Task: estimate the PET-MAD-S 1.6 (machine-learned potential) result for N3 Ta1 V2 (space group P-6m2).
Answer: lowest optical phonon at the zone centre (negative if imaginary) 173.3 cm⁻¹

Q: What does GGA-PBEsol give for Ba4SO3 (space group Pm-3m)?
A: The computed band gap is 1.80 eV.

Q: What does PET-MAD-S 1.6 (machine-learned potential) give for B1 Si1 W2 (space group P-6m2)?
A: The volume is 13.0 Å³ per atom.

Task: estimate the GGA-PBEsol result for Al2 As1 Sb1 (space group P-4m2) (external pressure of 2 GPa).
Answer: lowest optical phonon at the zone centre (negative if imaginary) 67.50 cm⁻¹, mean lattice thermal conductivity at 300 K 34.38 W/(m K), lattice thermal conductivity across the c axis at 300 K 36.16 W/(m K), lattice thermal conductivity along the c axis at 300 K 30.82 W/(m K) and mean lattice thermal conductivity at 300 K with a single isotope of each element 34.95 W/(m K)